crystal & case & method & remark & result \\
\hline
Si0.5Ge0.5(100)-(2×1), with one Cl on each dimer atom & etch step (*Ge)2SiCl2 → the surface without it + SiCl2(g) (SiCl2 leaving; once the site has reacted with 1 HCl), at the Si that starts bonded to Cl at 2.05, Cl at 2.07, Ge at 2.40 and Ge at 2.41 Å, whose 2.41 Å bond breaks, whose 2.40 Å bond breaks, 1.22 nm² cell & r²SCAN+rVV10 & includes the strain of a crowded layer; its k-points omit Γ, so the gap may be too wide; one random arrangement of the alloy & highest occupied orbital energy of the initial slab on the absolute vacuum scale -6.29 eV; vacuum-referenced lowest unoccupied eigenvalue of the slab prior to the step -4.81 eV; highest occupied orbital energy ε$_{HOMO}$ of the slab relative to E$_{vac}$ (post-step, any volatile product removed) -6.38 eV; lowest unoccupied eigenvalue of the reacted slab, referenced to the vacuum level, with no gas-phase products present -5.67 eV \\
a-SiO$_2$ with a free-OH surface coverage of 1.4 groups/nm² & etch step (*O)Si(OH)3 + H2O(g) → *OH + Si(OH)4(g) (H2O breaking the last Si-O back bond; once the site has reacted with 2 H2O), at the Si that starts bonded to O at 1.62, O at 1.63, O at 1.63 and O at 1.64 Å, whose 1.64 Å bond breaks, 1.45 nm² cell & r²SCAN+rVV10 & one patch of a glass that a learned potential made; one site of one small amorphous model; the surface is metastable, as it has a lower form & highest occupied orbital energy of the initial slab on the absolute vacuum scale -8.07 eV; vacuum-referenced lowest unoccupied eigenvalue of the slab prior to the step -2.15 eV; change in outward dipole moment per cell from the initial surface to the transition state 0.04 e Å \\
hydrogen-passivated Si(100)-2×1 surface with one H bonded to each dimer Si atom & reaction Si-H* + La(iPrCp)3 → Si-La(iPrCp)2* + iPrCpH (ligand exchange on a hydrogen-ended surface), 1.18 nm² cell & r²SCAN+rVV10 & its k-points omit Γ, so the gap may be too wide & top of the slab's occupied states referenced to vacuum before the step -5.26 eV; lowest unoccupied eigenvalue of the slab prior to the step (E$_{vac}$ = 0) -3.56 eV; highest occupied orbital energy E$_{HOMO}$ of the reacted slab (vacuum level at zero, any gaseous product desorbed) -4.47 eV; vacuum-aligned lowest empty level of the slab after reaction and purge of any gaseous product -2.88 eV \\